Computed values

| Compound | Symmetry | Method | Result | experiment |
|---|---|---|---|---|
| ZnCuSrH | P4/nmm, no. 129 | r2SCAN meta-GGA | volumetric mass density 4.82 g/cm3; cohesive energy 2.62 eV per atom; density of states at the Fermi level 0.33 per eV per atom | - |
| Ti4Cu3 | P6/mmm | r2SCAN meta-GGA | volumetric mass density 6.28 g/cm3; energy relative to competing phases 69 meV/atom; cohesive energy 4.41 eV per atom; density of states at the Fermi level 1.35 per eV per atom | - |
| NbInHg2F6 | R3, no. 146 | r²SCAN+rVV10 | volumetric mass density 6.82 g/cm3; energy relative to competing phases 34 meV/atom; cohesive energy 4.01 eV per atom; density of states at the Fermi level 0.07 per eV per atom | - |
| BaH2SI2 | Pnma, no. 62 | r2SCAN meta-GGA | volumetric mass density 4.02 g/cm3; energy relative to competing phases -9 meV/atom; cohesive energy 3.17 eV per atom | - |
| Al2MgLi | F-43m, no. 216 | r2SCAN meta-GGA | volumetric mass density 2.03 g/cm3; energy relative to competing phases 98 meV/atom; cohesive energy 2.62 eV per atom; density of states at the Fermi level 0.39 per eV per atom | - |
| VTlTeO5 | P1, no. 1 | r2SCAN meta-GGA | volumetric mass density 4.98 g/cm3; cohesive energy 4.58 eV per atom | VTlTeO5 (Pna21): density 6.103 g/cm³ (single crystal, calculated from X-ray cell, X-ray diffraction) |
| ZrNbS6 | Pm | r²SCAN+D4 | volumetric mass density 3.87 g/cm3; energy relative to competing phases 26 meV/atom | - |
| V2CN | R-3m, no. 166 | r2SCAN meta-GGA | volumetric mass density 6.00 g/cm3; energy relative to competing phases 114 meV/atom; cohesive energy 6.30 eV per atom; density of states at the Fermi level 0.44 per eV per atom | - |
| SnPd5P | P4/mmm, no. 123 | r2SCAN meta-GGA | volumetric mass density 10.37 g/cm3; energy relative to competing phases -35 meV/atom; cohesive energy 4.43 eV per atom; density of states at the Fermi level 0.44 per eV per atom | - |
| Tl2K2RbCl5 | Immm, no. 71 | r²SCAN+rVV10 | volumetric mass density 3.90 g/cm3; energy relative to competing phases 16 meV/atom; cohesive energy 3.24 eV per atom | - |
| Li5NBr2 | Immm, no. 71 | r²SCAN+rVV10 | volumetric mass density 2.56 g/cm3; energy relative to competing phases -13 meV/atom; cohesive energy 3.10 eV per atom | - |
| monoclinic NaSbS2 | C2/c | r²SCAN+rVV10 | volumetric mass density 3.67 g/cm3; energy relative to competing phases -59 meV/atom; cohesive energy 3.33 eV per atom | NaSbS2 (β, NaCl type, high-temperature modification, Fm-3m): density 3.54 g/cm³ (directly measured, not X-ray density) |
| GaTeI | P2_1/c, no. 14 | rev-vdW-DF2 | volumetric mass density 5.10 g/cm3; energy relative to competing phases -27 meV/atom | GaTeI (phase not stated): density 4.75 g/cm³ |
| LuCsO2 | R3, no. 146 | r2SCAN meta-GGA | volumetric mass density 5.53 g/cm3; cohesive energy 5.46 eV per atom | LuCsO2 (phase not stated): density 7.8 g/cm³ |
| Zr2B2C | P6_3/mmc, no. 194 | r2SCAN meta-GGA | volumetric mass density 6.28 g/cm3; energy relative to competing phases 42 meV/atom; cohesive energy 7.27 eV per atom; density of states at the Fermi level 0.10 per eV per atom | - |
| AlSc | Cmcm, no. 63 | r2SCAN meta-GGA | volumetric mass density 2.97 g/cm3; energy relative to competing phases 39 meV/atom; cohesive energy 4.25 eV per atom; density of states at the Fermi level 0.64 per eV per atom | - |
| ZrRb2S3 | Cmcm, no. 63 | r²SCAN+rVV10 | volumetric mass density 3.26 g/cm3; energy relative to competing phases -73 meV/atom; cohesive energy 4.55 eV per atom | - |
| chalcopyrite cadmium tin arsenide | I-42d, no. 122 | r²SCAN+rVV10 | volumetric mass density 5.66 g/cm3; energy relative to competing phases -53 meV/atom; cohesive energy 2.91 eV per atom; density of states at the Fermi level 0.00 per eV per atom | density 5.72 g/cm³ (chalcopyrite) |
| NiHf4P2Te2 | P-3m1, no. 164 | r²SCAN+rVV10 | volumetric mass density 9.48 g/cm3; energy relative to competing phases 153 meV/atom; cohesive energy 5.84 eV per atom; density of states at the Fermi level 0.39 per eV per atom | - |
| SnLi2F4 | Immm, no. 71 | r²SCAN+rVV10 | volumetric mass density 3.80 g/cm3; cohesive energy 4.25 eV per atom | - |
| AlInTe3 | Cc, no. 9 | r2SCAN meta-GGA | volumetric mass density 4.97 g/cm3; energy relative to competing phases 1 meV/atom; cohesive energy 3.07 eV per atom | - |
| MoNb2O7 | I-4m2, no. 119 | r2SCAN meta-GGA | volumetric mass density 4.83 g/cm3; cohesive energy 6.40 eV per atom; density of states at the Fermi level 0.105 per eV per atom | - |
| Be4YCaSi4 | P4/mmm, no. 123 | r2SCAN meta-GGA | volumetric mass density 3.09 g/cm3; energy relative to competing phases 92 meV/atom; cohesive energy 4.29 eV per atom; density of states at the Fermi level 0.34 per eV per atom | - |
| HT-copper(I) cyanide | R3m, no. 160 | r2SCAN meta-GGA | volumetric mass density 3.05 g/cm3; energy relative to competing phases 361 meV/atom; cohesive energy 5.08 eV per atom | CuCN (phase not stated): density 2920 kg/m³ (298 K) |